Relaxed structures from a DFT study of interstitial H in amorphous In-Sn-Zn oxide (In:Sn:Zn = 1:1:1)

They can include metastable forms and reference structures, such as a clean host or a free molecule. Learned potentials proposed many of the starting structures, and made any amorphous part.

A periodic cell (HIn20O90Sn20Zn20, charge -1), relaxed in HSE06:
151
Lattice="12.3574 0 0 0 12.3574 0 0 0 12.3574" pbc="T T T"
O 9.652 5.593 0.062
O 0.179 7.671 0.068
Zn 6.439 9.302 0.092
O 11.697 1.052 0.165
In 10.37 7.755 0.171
O 11.845 4.064 0.291
O 10.681 9.82 0.453
In 0.87 5.737 0.559
O 1.917 10.016 0.617
O 8.233 8.959 0.893
O 4.164 0.259 1.071
O 7.172 2.164 1.092
Zn 5.996 0.678 1.168
Sn 9.161 10.885 1.23
O 2.518 7.096 1.313
O 4.881 8.874 1.318
Zn 0.022 9.774 1.321
O 7.06 11.277 1.342
Sn 4.64 6.792 1.442
O 6.745 6.544 1.455
O 1.186 2.039 1.581
O 4.582 4.646 1.607
In 3.669 10.674 1.589
Zn 6.57 4.237 1.651
O 9.716 0.338 2.035
In 10.499 4.813 2.12
Sn 11.726 1.044 2.187
Zn 2.819 1.217 2.179
O 10.522 2.723 2.18
O 9.829 7.193 2.159
O 12.193 11.473 2.326
O 0.044 5.851 2.411
Sn 8.637 2.039 2.498
Sn 7.934 7.744 2.526
O 8.289 4.111 2.571
O 0.103 8.669 3.067
O 2.476 11.794 3.062
O 7.163 0.756 3.347
Zn 3.741 4.25 3.283
O 8.957 10.406 3.28
O 4.751 6.854 3.428
In 1.58 7.142 3.415
O 4.916 10.832 3.363
Sn 6.952 11.027 3.353
O 6.805 9.004 3.555
Zn 11.06 7.293 3.683
O 3.114 2.382 3.838
In 0.975 10.527 3.808
In 4.773 8.794 4.029
O 12.112 1.462 4.103
O 2.624 8.995 4.053
O 5.512 4.044 4.243
O 10.495 5.291 4.193
O 2.488 5.381 4.184
O 7.921 6.602 4.179
O 9.024 2.386 4.544
Zn 8.724 4.456 4.507
Zn 3.753 11.99 4.484
Zn 6.01 5.831 4.635
In 1.383 2.141 5.123
In 9.765 10.248 5.243
O 11.847 10.659 5.25
O 6.81 11.461 5.317
In 7.688 1.008 5.382
Zn 10.67 1.507 5.434
O 0.583 6.743 5.45
O 10.246 8.073 5.387
H 4.647 0.457 5.49
In 4.588 2.733 5.526
Zn 11.669 5.167 5.658
O 9.477 12.285 5.827
O 2.235 11.396 5.86
O 0.826 3.927 6.086
Sn 8.37 7.221 6.093
Zn 2.746 9.274 6.061
O 4.922 9.408 6.058
Sn 2.259 5.54 6.18
O 6.33 6.987 6.18
O 3.355 7.252 6.242
O 8.326 5.12 6.279
O 8.143 9.305 6.336
Zn 11.973 8.185 6.398
O 2.893 1.867 6.536
O 6.304 2.001 6.493
O 0.015 1.093 6.709
O 3.892 4.35 6.866
Sn 0.377 11.386 6.919
O 1.078 9.353 7.046
Sn 6.537 10.42 6.963
O 10.019 2.381 7.339
Sn 4.927 7.723 7.367
In 3.312 0.064 7.474
O 11.031 4.99 7.531
Zn 9.761 0.045 7.736
In 11.963 2.97 7.901
In 8.726 3.947 7.895
O 11.048 10.878 7.855
O 8.977 7.155 8.035
O 7.464 11.906 8.039
O 1.662 6.072 8.052
O 4.949 11.312 8.07
Zn 3.087 2.977 8.239
O 11.768 7.979 8.42
O 3.557 8.885 8.432
In 6.202 1.365 8.457
Zn 5.281 4.594 8.53
O 6.253 9.021 8.458
O 1.569 11.874 8.492
In 1.592 8.123 8.711
O 5.388 6.467 8.806
O 4.163 1.465 8.878
O 1.326 3.314 8.923
O 6.859 3.397 8.888
Sn 10.688 6.383 8.971
O 9.319 0.607 9.464
In 8.013 8.24 9.512
O 8.962 10.048 9.613
O 3.68 4.374 9.737
O 9.361 4.925 9.666
In 11.053 9.74 9.658
Sn 4.619 10.11 9.709
Sn 1.72 5.053 9.801
Sn 7.878 11.617 10.131
O 11.984 5.38 10.234
O 1.09 9.544 10.331
O 6.688 0.825 10.406
O 11.606 2.524 10.357
O 10.098 7.806 10.446
O 1.99 6.928 10.489
Zn 5.087 7.184 10.531
Sn 1.381 11.59 10.456
O 11.734 11.632 10.505
O 3.411 11.465 10.561
O 6.309 10.446 10.802
Zn 3.897 1.005 10.912
Sn 10.422 0.882 11.05
O 1.853 1.083 11.145
O 6.957 7.6 11.118
O 3.99 8.787 11.093
Sn 10.478 4.159 11.156
In 7.129 2.637 11.319
O 9.25 2.59 11.506
O 4.948 2.318 11.736
O 1.93 4.213 11.78
In 4.31 4.218 11.808
O 9.014 11.916 11.82
O 6.594 4.504 11.926
O 4.31 6.258 11.936
Sn 2.107 8.366 11.878
Sn 0.719 2.48 12.018
Zn 7.699 6.048 12.037

A periodic cell (In20O90Sn20Zn20), relaxed in r2SCAN:
150
Lattice="12.3574 0 0 0 12.3574 0 0 0 12.3574" pbc="T T T"
O 9.64 5.56 0.089
O 0.166 7.67 0.098
O 11.701 1.039 0.205
In 10.334 7.711 0.186
Zn 6.406 9.33 0.164
O 11.844 4.032 0.318
O 10.643 9.785 0.408
O 1.861 10.092 0.503
In 0.86 5.714 0.569
O 8.204 8.963 0.918
O 4.124 0.243 1.045
Zn 5.961 0.694 1.119
O 7.158 2.166 1.128
O 2.501 7.112 1.343
Zn 12.344 9.703 1.258
Sn 9.157 10.869 1.267
O 4.841 8.895 1.401
O 7.008 11.283 1.376
O 6.726 6.544 1.505
Sn 4.627 6.775 1.474
O 1.189 2.036 1.649
O 4.576 4.618 1.63
In 3.618 10.671 1.588
Zn 6.554 4.201 1.705
O 9.697 0.322 2.088
In 10.484 4.793 2.143
Sn 11.721 1.012 2.232
Zn 2.827 1.203 2.192
O 9.812 7.173 2.186
O 10.536 2.702 2.251
O 12.083 11.397 2.281
O 0.041 5.811 2.435
Sn 8.631 2.029 2.535
O 8.294 4.114 2.595
Sn 7.923 7.775 2.566
O 0.06 8.609 3.04
O 2.363 11.776 3.04
Zn 3.731 4.202 3.279
O 8.928 10.366 3.316
O 7.153 0.774 3.404
In 1.564 7.095 3.437
O 4.847 10.918 3.434
Sn 6.916 11.063 3.397
O 4.697 6.836 3.469
O 6.747 9.032 3.585
Zn 11.04 7.246 3.713
In 0.876 10.455 3.748
O 3.197 2.294 3.862
In 4.73 8.796 4.036
O 2.579 9.006 4.079
O 12.142 1.377 4.161
O 5.574 4.059 4.188
O 2.481 5.309 4.189
O 10.486 5.283 4.235
O 7.918 6.607 4.201
Zn 8.705 4.448 4.527
Zn 3.562 11.769 4.549
O 9.031 2.393 4.598
Zn 6.015 5.85 4.623
In 1.446 2.05 5.18
In 9.789 10.221 5.274
O 11.874 10.691 5.27
In 7.707 1.001 5.439
O 10.258 8.061 5.409
O 6.643 11.524 5.364
Zn 10.686 1.493 5.46
In 4.643 2.829 5.535
O 0.571 6.685 5.463
Zn 11.674 5.066 5.674
O 9.483 12.256 5.833
O 2.416 11.378 6.015
O 0.854 3.851 6.116
Sn 8.364 7.201 6.121
Zn 2.756 9.252 6.108
O 4.903 9.385 6.086
Sn 2.244 5.5 6.192
O 6.319 6.961 6.194
O 8.299 5.083 6.297
O 3.331 7.23 6.259
O 8.125 9.302 6.329
Zn 11.971 8.125 6.416
O 3.093 1.706 6.488
O 6.193 1.86 6.502
O 0.118 1.05 6.756
O 3.89 4.336 6.885
O 1.063 9.334 7.04
Sn 6.53 10.403 6.987
Sn 0.364 11.345 6.988
O 10.051 2.284 7.337
Sn 4.918 7.683 7.392
O 11.017 4.9 7.548
In 3.255 0.041 7.75
Zn 9.705 12.344 7.763
In 8.782 3.896 7.891
O 11.001 10.824 7.868
In 11.987 2.879 7.982
O 1.644 6.021 8.067
O 8.977 7.129 8.053
O 4.991 11.334 8.137
O 7.51 11.88 8.053
Zn 3.167 2.974 8.234
O 11.77 7.93 8.416
In 6.176 1.291 8.498
O 3.548 8.862 8.457
O 6.246 8.998 8.492
Zn 5.373 4.565 8.64
O 1.485 11.807 8.617
In 1.584 8.076 8.719
O 5.429 6.443 8.846
O 1.401 3.239 8.933
O 6.889 3.327 8.895
O 4.149 1.485 9.014
Sn 10.692 6.334 8.98
O 9.314 0.592 9.494
In 8.003 8.189 9.559
O 9.347 4.887 9.686
In 11.048 9.691 9.702
O 8.955 10.007 9.655
Sn 4.646 10.061 9.746
O 3.729 4.361 9.76
Sn 1.742 5 9.819
Sn 7.883 11.585 10.178
O 11.618 2.486 10.347
O 11.998 5.333 10.252
O 1.054 9.466 10.335
O 6.67 0.783 10.46
O 1.994 6.88 10.506
O 10.093 7.749 10.455
O 3.419 11.439 10.55
Zn 5.095 7.142 10.575
Sn 1.37 11.496 10.619
O 11.715 11.577 10.573
O 6.313 10.416 10.862
Zn 3.897 0.951 11.044
Sn 10.432 0.844 11.081
O 4.003 8.756 11.149
O 1.867 1.02 11.239
Sn 10.478 4.126 11.176
O 6.943 7.575 11.181
In 7.147 2.621 11.335
O 9.262 2.557 11.564
O 4.971 2.273 11.824
O 1.952 4.176 11.806
In 4.315 4.183 11.841
O 6.581 4.493 11.942
Sn 2.102 8.329 11.886
O 8.995 11.917 11.873
O 4.271 6.241 11.967
Sn 0.737 2.451 12.067
Zn 7.689 6.027 12.098

A periodic cell (HIn20O90Sn20Zn20, charge +1), relaxed in r2SCAN:
151
Lattice="12.3574 0 0 0 12.3574 0 0 0 12.3574" pbc="T T T"
O 9.618 5.583 0.086
O 0.088 7.443 0.092
In 10.337 7.685 0.109
O 11.676 1.004 0.22
O 11.806 3.946 0.305
Zn 6.375 9.552 0.314
O 10.699 9.767 0.412
O 8.196 8.863 0.747
O 1.7 10.047 0.664
In 0.77 5.554 0.751
O 4.135 0.258 1.035
Sn 9.167 10.856 1.139
O 7.108 2.089 1.206
Zn 5.944 0.613 1.294
O 6.718 6.528 1.327
Sn 4.598 6.798 1.321
O 2.465 6.997 1.302
O 7.048 11.217 1.334
O 4.856 8.915 1.472
Zn 12.258 9.898 1.474
In 3.559 10.679 1.493
Zn 6.575 4.242 1.556
O 4.596 4.624 1.597
O 1.195 2.024 1.651
O 9.695 0.326 2.002
Zn 2.845 1.215 2.226
O 9.856 7.168 2.171
Sn 11.725 1.1 2.256
O 10.493 2.772 2.37
Sn 7.935 7.678 2.441
In 10.261 4.897 2.489
Sn 8.617 1.954 2.562
O 8.203 4.036 2.62
O 12.284 5.727 2.612
O 12.09 11.503 2.577
O 0.104 8.672 3.08
O 9.024 10.295 3.13
O 2.541 11.772 3.056
Zn 3.787 4.188 3.288
O 4.669 6.827 3.332
In 1.552 7.077 3.449
O 5.001 10.879 3.377
Sn 7.025 10.913 3.389
O 7.131 0.587 3.504
O 6.837 8.897 3.529
Zn 11.034 7.511 3.729
In 4.752 8.812 3.839
O 3.287 2.301 3.895
O 7.854 6.349 3.938
In 1.055 10.55 3.912
O 2.614 8.949 4.021
O 12.135 1.514 4.187
O 2.516 5.314 4.187
O 5.705 4.043 4.288
Zn 5.94 5.969 4.514
O 8.865 2.259 4.607
Zn 7.737 3.93 4.597
O 10.345 5.755 4.594
Zn 3.812 11.918 4.558
In 9.84 10.396 5.082
In 1.487 2.015 5.218
Zn 10.649 1.646 5.395
O 9.985 8.311 5.355
O 11.952 10.308 5.428
O 7.447 10.875 5.425
O 0.65 6.83 5.505
In 7.672 0.741 5.581
In 4.716 2.766 5.636
Zn 11.763 5.186 5.714
O 2.133 11.608 5.744
Sn 8.702 6.664 5.779
O 9.653 12.305 5.86
O 6.612 7.027 5.998
Zn 2.802 8.996 5.98
O 4.811 9.332 5.964
O 4.998 12.265 6.045
O 0.849 3.889 6.088
Sn 2.3 5.481 6.206
O 8.219 4.76 6.253
O 3.502 7.138 6.289
Zn 12.032 8.385 6.33
O 6.546 2.19 6.547
O 3.038 1.908 6.6
O 0.156 1.047 6.793
O 3.915 4.379 6.844
Sn 6.039 10.69 6.918
Sn 0.526 11.371 7.002
Sn 5.214 7.647 7.242
O 1.394 9.384 7.161
O 10.192 2.224 7.309
In 3.395 0.117 7.578
O 11.04 4.841 7.551
Zn 10.088 0.167 7.77
O 9.114 7.041 7.769
In 12.128 2.868 7.944
In 8.941 3.773 7.882
H 4.907 5.272 7.893
O 11.188 10.907 7.924
O 6.552 8.999 8.012
O 7.206 11.996 7.982
O 1.622 5.995 8.073
O 11.817 7.971 8.296
Zn 3.336 3.153 8.356
O 5.439 5.947 8.414
O 4.604 10.938 8.352
In 6.255 1.523 8.534
O 1.678 11.843 8.608
In 1.626 8.033 8.714
O 3.932 8.259 8.836
Sn 10.732 6.354 8.896
O 4.237 1.512 8.986
O 1.473 3.213 8.992
O 7.252 3.272 9.173
In 8.1 8.203 9.255
O 9.264 0.582 9.421
O 8.984 10.039 9.426
O 9.368 4.918 9.656
Zn 6.799 5.09 9.706
In 11.099 9.713 9.67
O 3.625 4.621 9.813
Sn 1.604 4.989 9.872
Zn 4.176 6.663 10.037
Sn 4.493 9.894 10.031
Sn 7.835 11.531 10.012
O 11.956 5.355 10.247
O 11.576 2.48 10.319
O 10.141 7.81 10.344
O 1.023 9.474 10.33
O 7.111 6.87 10.393
O 6.593 0.647 10.479
O 2.049 6.888 10.512
Sn 1.383 11.55 10.569
O 11.728 11.617 10.554
O 6.366 10.114 10.774
O 3.401 11.387 10.845
Sn 10.408 0.839 11.043
Zn 3.94 0.921 11.026
O 1.88 1.058 11.206
Sn 10.431 4.127 11.201
In 7.162 2.438 11.417
O 3.763 8.788 11.491
O 9.268 2.506 11.627
O 8.979 11.836 11.741
O 4.973 2.297 11.762
In 4.253 4.165 11.824
O 6.682 4.42 11.785
O 4.575 6.223 11.814
O 1.926 4.165 11.875
Zn 7.723 6.075 12.025
Sn 1.865 8.32 11.974
Sn 0.711 2.421 12.052

A periodic cell (HIn20O90Sn20Zn20, charge +1), relaxed in HSE06:
151
Lattice="12.3574 0 0 0 12.3574 0 0 0 12.3574" pbc="T T T"
O 9.625 5.601 0.049
O 0.096 7.445 0.094
In 10.35 7.684 0.109
O 11.656 1.01 0.227
O 11.802 3.953 0.299
Zn 6.383 9.551 0.312
O 10.685 9.756 0.463
In 0.761 5.557 0.741
O 1.725 10.003 0.713
O 8.194 8.857 0.766
O 4.155 0.246 1.063
O 7.116 2.089 1.208
Sn 9.161 10.858 1.152
O 6.718 6.52 1.312
Sn 4.593 6.799 1.319
O 2.467 6.985 1.296
O 7.063 11.2 1.35
Zn 5.964 0.597 1.377
Zn 6.585 4.262 1.541
O 4.846 8.91 1.457
Zn 12.266 9.916 1.485
In 3.563 10.676 1.516
O 1.184 2.004 1.632
O 4.595 4.634 1.593
O 9.695 0.331 2.004
Zn 2.837 1.206 2.233
O 9.841 7.147 2.163
Sn 11.726 1.104 2.255
O 10.491 2.776 2.365
Sn 7.925 7.654 2.429
Sn 8.626 1.961 2.547
In 10.274 4.893 2.519
O 8.214 4.036 2.62
O 12.289 5.724 2.6
O 12.111 11.521 2.594
O 0.106 8.673 3.099
O 9.025 10.325 3.147
O 2.548 11.758 3.067
Zn 3.784 4.208 3.29
O 4.693 6.833 3.319
In 1.541 7.081 3.448
O 5.01 10.853 3.379
Sn 7.029 10.889 3.396
O 7.114 0.564 3.477
O 6.842 8.884 3.512
Zn 11.009 7.53 3.72
In 4.756 8.802 3.842
O 3.267 2.33 3.889
O 7.851 6.36 3.948
In 1.06 10.542 3.922
O 2.619 8.938 4.03
O 12.132 1.549 4.174
O 2.523 5.348 4.201
O 5.697 4.048 4.315
Zn 5.941 5.975 4.53
O 8.847 2.233 4.583
Zn 7.733 3.92 4.598
O 10.348 5.765 4.591
Zn 3.812 11.874 4.572
In 9.843 10.398 5.084
In 1.483 2.043 5.202
Zn 10.642 1.624 5.39
O 9.963 8.318 5.351
O 11.947 10.312 5.432
O 7.427 10.881 5.427
In 7.652 0.729 5.545
O 0.659 6.839 5.513
In 4.697 2.778 5.641
Zn 11.771 5.219 5.724
O 2.127 11.56 5.739
Sn 8.704 6.662 5.778
O 9.629 12.296 5.868
O 6.624 7.003 6.033
Zn 2.811 8.985 5.992
O 4.83 9.315 5.965
O 0.858 3.902 6.08
O 4.986 12.227 6.056
O 8.259 4.755 6.244
Sn 2.303 5.497 6.212
O 3.521 7.13 6.301
Zn 12.046 8.393 6.345
O 6.514 2.143 6.521
O 3.032 1.881 6.569
O 0.158 1.042 6.769
O 3.887 4.366 6.849
Sn 6.036 10.682 6.931
Sn 0.534 11.371 6.99
O 1.396 9.379 7.173
O 10.213 2.24 7.31
Sn 5.22 7.647 7.253
In 3.41 0.116 7.573
O 11.062 4.857 7.555
Zn 10.101 0.174 7.769
O 9.14 7.04 7.761
In 12.144 2.885 7.899
In 8.966 3.786 7.882
H 4.868 5.282 7.904
O 11.213 10.917 7.932
O 6.559 8.994 8.007
O 7.188 11.977 8.009
O 1.636 6.009 8.079
O 11.821 7.97 8.308
O 4.591 10.923 8.35
Zn 3.321 3.147 8.364
O 5.404 5.947 8.417
In 6.273 1.524 8.526
O 1.681 11.861 8.583
In 1.621 8.041 8.729
O 3.938 8.271 8.836
Sn 10.744 6.357 8.905
O 4.255 1.514 8.959
O 1.453 3.232 8.979
O 7.266 3.279 9.129
In 8.118 8.198 9.227
O 9.283 0.556 9.429
O 8.977 10.033 9.445
O 9.402 4.91 9.645
Zn 6.775 5.082 9.686
In 11.095 9.723 9.664
O 3.601 4.624 9.828
Sn 1.596 4.995 9.869
Sn 4.482 9.905 10.033
Sn 7.836 11.533 10.018
Zn 4.148 6.683 10.052
O 11.962 5.356 10.244
O 11.579 2.477 10.35
O 10.162 7.823 10.344
O 1.031 9.492 10.341
O 7.14 6.863 10.353
O 6.624 0.67 10.467
O 2.034 6.895 10.515
Sn 1.375 11.568 10.528
O 11.73 11.615 10.565
O 6.344 10.146 10.778
O 3.378 11.392 10.827
Zn 3.926 0.929 11.029
Sn 10.402 0.841 11.051
O 1.856 1.059 11.199
Sn 10.434 4.126 11.201
In 7.15 2.438 11.428
O 3.752 8.782 11.466
O 9.259 2.512 11.601
O 4.958 2.317 11.743
O 8.985 11.826 11.747
In 4.235 4.173 11.828
O 6.686 4.416 11.765
O 4.581 6.221 11.82
O 1.904 4.162 11.871
Sn 0.69 2.42 12.047
Zn 7.726 6.075 11.996
Sn 1.869 8.322 11.981

A periodic cell (HIn20O90Sn20Zn20, charge +1), relaxed in r2SCAN:
151
Lattice="12.3574 0 0 0 12.3574 0 0 0 12.3574" pbc="T T T"
O 9.596 5.579 0.079
O 0.119 7.572 0.116
Zn 6.456 9.173 0.086
O 11.659 1.054 0.198
In 10.316 7.718 0.151
O 11.809 4.035 0.324
O 10.696 9.807 0.361
In 0.855 5.662 0.64
O 1.82 9.963 0.737
O 8.266 8.878 0.863
O 4.148 0.15 1.018
Zn 5.957 0.592 1.04
O 7.153 2.047 1.173
Sn 9.157 10.865 1.152
O 2.497 7.027 1.376
Zn 12.291 9.77 1.395
O 7.077 11.248 1.371
O 6.74 6.481 1.457
Sn 4.622 6.712 1.486
O 4.943 8.801 1.475
O 1.205 2.002 1.621
Zn 6.615 4.219 1.619
In 3.684 10.57 1.557
O 4.613 4.554 1.755
O 9.691 0.311 2.044
Zn 2.823 1.095 2.136
Sn 11.72 1.053 2.229
In 10.463 4.815 2.197
O 9.867 7.12 2.194
O 10.495 2.719 2.292
O 12.092 11.449 2.449
O 0.035 5.755 2.508
Sn 7.964 7.666 2.518
Sn 8.602 1.945 2.599
O 8.201 3.998 2.692
O 2.51 11.679 3.028
O 0.039 8.634 3.101
O 9.034 10.318 3.166
Zn 3.663 4.152 3.387
In 1.538 7.091 3.439
O 5.01 10.803 3.399
Sn 7.03 10.956 3.386
O 4.709 6.764 3.481
O 7.145 0.663 3.643
O 6.894 8.905 3.627
O 3.313 2.17 3.797
Zn 11.029 7.319 3.768
In 0.976 10.493 3.834
In 4.82 8.743 3.96
O 2.629 8.951 4.026
O 12.214 1.447 4.143
O 7.913 6.385 4.105
O 2.438 5.327 4.255
O 10.437 5.357 4.335
Zn 3.698 11.698 4.543
O 9.084 2.279 4.63
Zn 8.774 4.258 4.588
Zn 6.057 5.849 4.551
O 5.171 4.142 4.835
In 9.822 10.342 5.091
In 1.495 2.029 5.214
In 4.869 2.061 5.3
Zn 10.791 1.607 5.448
O 9.945 8.205 5.402
O 11.919 10.306 5.4
O 7.486 10.905 5.43
O 0.544 6.835 5.484
In 7.895 0.795 5.646
Zn 11.748 5.149 5.681
H 4.704 4.375 5.766
O 2.077 11.7 5.774
O 4.925 12.309 5.921
O 9.773 12.27 5.891
Sn 8.434 6.904 6.031
Zn 2.733 9.042 5.985
O 4.756 9.45 6.007
O 0.873 3.892 6.13
O 6.416 7.087 6.056
O 8.23 4.919 6.317
Sn 2.29 5.53 6.261
O 3.443 7.215 6.308
Zn 12.021 8.37 6.379
O 3.108 1.97 6.513
O 6.578 2.119 6.504
O 0.061 1.11 6.801
Sn 6.08 10.764 6.899
O 3.982 4.538 6.999
Sn 0.443 11.381 6.98
O 1.307 9.417 7.145
O 10.087 2.335 7.382
Sn 5.075 7.764 7.37
In 3.302 0.14 7.532
O 11.016 4.967 7.523
Zn 10.106 0.217 7.808
O 8.994 7.182 7.944
O 11.137 10.903 7.941
O 7.28 12.063 7.935
In 12.033 3.001 7.981
In 8.741 3.844 7.983
O 6.522 9.112 8.026
O 1.613 6.074 8.093
Zn 3.226 3.082 8.216
O 4.722 11.213 8.343
O 11.786 8.027 8.36
In 6.181 1.492 8.496
Zn 5.357 4.695 8.608
O 1.608 11.88 8.573
O 3.747 8.634 8.708
O 5.709 6.56 8.833
In 1.63 8.113 8.767
Sn 10.713 6.405 8.936
O 4.158 1.512 8.957
O 1.446 3.297 8.952
O 6.875 3.43 9.024
O 9.261 0.629 9.429
In 7.913 8.222 9.422
O 8.921 10.037 9.498
O 9.347 4.968 9.67
In 11.018 9.725 9.714
O 3.758 4.463 9.794
Sn 1.748 5.048 9.853
Sn 4.482 10.079 9.958
Sn 7.832 11.593 10.027
O 11.99 5.371 10.228
O 11.588 2.526 10.334
O 6.63 0.765 10.442
O 10.072 7.802 10.402
O 1.06 9.529 10.384
O 2.02 6.92 10.54
Zn 4.988 7.148 10.525
Sn 1.321 11.598 10.533
O 11.679 11.649 10.539
O 6.316 10.318 10.77
O 3.328 11.44 10.812
Zn 3.863 0.986 10.967
Sn 10.376 0.887 11.056
O 6.911 7.597 11.108
O 1.834 1.106 11.159
Sn 10.463 4.179 11.161
In 7.132 2.57 11.371
O 3.948 8.763 11.374
O 9.239 2.592 11.534
O 4.952 2.245 11.832
O 1.945 4.183 11.828
O 8.963 11.893 11.763
In 4.304 4.147 11.871
O 6.596 4.447 11.975
Zn 7.655 6.031 11.976
O 4.337 6.186 11.978
Sn 1.994 8.332 11.967
Sn 0.701 2.47 12.052

A periodic cell (HIn20O90Sn20Zn20, charge +1), relaxed in HSE06:
151
Lattice="12.3574 0 0 0 12.3574 0 0 0 12.3574" pbc="T T T"
O 9.61 5.581 0.068
O 0.127 7.569 0.107
Zn 6.465 9.166 0.075
O 11.65 1.051 0.199
In 10.332 7.721 0.154
O 11.811 4.038 0.321
O 10.684 9.799 0.416
In 0.862 5.666 0.617
O 1.835 9.938 0.759
O 8.26 8.877 0.881
O 4.155 0.134 1.048
Zn 5.968 0.558 1.09
O 7.16 2.021 1.178
Sn 9.15 10.865 1.165
O 2.504 7.02 1.365
Zn 12.301 9.799 1.407
O 7.089 11.231 1.389
O 6.738 6.482 1.451
Sn 4.62 6.718 1.482
O 4.933 8.798 1.463
O 1.196 1.983 1.602
Zn 6.612 4.234 1.62
In 3.682 10.563 1.573
O 4.607 4.57 1.753
O 9.699 0.312 2.038
Zn 2.813 1.081 2.152
Sn 11.719 1.055 2.222
In 10.504 4.805 2.187
O 9.858 7.116 2.183
O 10.488 2.716 2.277
O 0.058 5.757 2.482
Sn 7.96 7.652 2.511
O 12.115 11.467 2.477
Sn 8.607 1.941 2.595
O 8.186 3.975 2.696
O 2.516 11.659 3.042
O 0.05 8.634 3.113
O 9.035 10.341 3.186
Zn 3.661 4.165 3.39
In 1.537 7.092 3.431
O 5.022 10.785 3.402
Sn 7.037 10.936 3.396
O 4.729 6.776 3.469
O 7.166 0.636 3.618
O 6.899 8.895 3.614
O 3.295 2.186 3.815
Zn 11.016 7.327 3.753
In 0.983 10.483 3.85
In 4.825 8.741 3.964
O 2.634 8.94 4.037
O 12.211 1.486 4.125
O 7.92 6.398 4.115
O 10.462 5.347 4.301
O 2.447 5.354 4.269
O 9.082 2.265 4.62
Zn 8.794 4.262 4.571
Zn 6.06 5.862 4.561
Zn 3.704 11.668 4.553
O 5.172 4.141 4.84
In 9.827 10.346 5.096
In 1.472 2.059 5.207
In 4.822 2.068 5.333
Zn 10.783 1.581 5.435
O 9.926 8.211 5.408
O 11.915 10.308 5.405
O 7.461 10.912 5.437
O 0.555 6.844 5.488
In 7.879 0.791 5.611
H 4.704 4.375 5.74
Zn 11.75 5.182 5.681
O 2.077 11.645 5.783
O 4.909 12.307 5.928
O 9.742 12.263 5.9
Sn 8.434 6.912 6.04
Zn 2.737 9.028 5.997
O 4.769 9.445 6.007
O 0.873 3.906 6.125
O 6.428 7.081 6.079
O 8.28 4.932 6.311
Sn 2.293 5.542 6.269
O 3.461 7.208 6.326
Zn 12.033 8.368 6.397
O 3.062 1.938 6.512
O 6.554 2.081 6.48
O 0.039 1.096 6.782
Sn 6.072 10.77 6.909
O 3.944 4.508 6.992
Sn 0.448 11.374 6.975
O 1.306 9.407 7.16
O 10.094 2.367 7.401
Sn 5.082 7.779 7.376
In 3.301 0.124 7.528
O 11.039 5.002 7.528
Zn 10.133 0.241 7.804
O 11.153 10.913 7.942
In 12.027 3.034 7.951
In 8.738 3.864 7.987
O 8.997 7.185 7.952
O 6.528 9.115 8.018
O 7.253 12.056 7.963
O 1.627 6.086 8.099
Zn 3.191 3.066 8.218
O 4.699 11.189 8.333
O 11.787 8.029 8.379
In 6.194 1.506 8.492
Zn 5.327 4.7 8.589
O 1.599 11.894 8.56
O 3.755 8.639 8.716
O 5.678 6.56 8.822
In 1.639 8.117 8.783
O 4.17 1.508 8.927
O 1.414 3.316 8.944
O 6.869 3.447 8.966
Sn 10.717 6.413 8.951
O 9.285 0.601 9.437
In 7.919 8.237 9.412
O 8.915 10.042 9.507
O 9.371 4.963 9.665
In 11.007 9.732 9.693
O 3.736 4.455 9.797
Sn 1.741 5.052 9.851
Sn 4.472 10.088 9.963
Sn 7.833 11.6 10.027
O 11.989 5.371 10.228
O 6.658 0.789 10.429
O 11.589 2.524 10.363
O 10.087 7.817 10.41
O 1.09 9.537 10.39
Zn 4.983 7.161 10.519
Sn 1.317 11.603 10.509
O 2.017 6.918 10.55
O 11.683 11.629 10.556
O 6.305 10.334 10.761
O 3.316 11.452 10.792
Zn 3.846 1.007 10.942
Sn 10.373 0.882 11.065
O 1.811 1.103 11.148
O 6.924 7.599 11.084
Sn 10.468 4.173 11.162
In 7.13 2.549 11.415
O 3.938 8.768 11.365
O 9.238 2.59 11.511
O 4.936 2.257 11.82
O 1.928 4.18 11.818
O 8.965 11.883 11.767
In 4.308 4.154 11.863
Sn 0.688 2.466 12.045
O 6.608 4.432 11.975
Zn 7.656 6.026 11.965
O 4.367 6.182 11.979
Sn 1.996 8.335 11.967
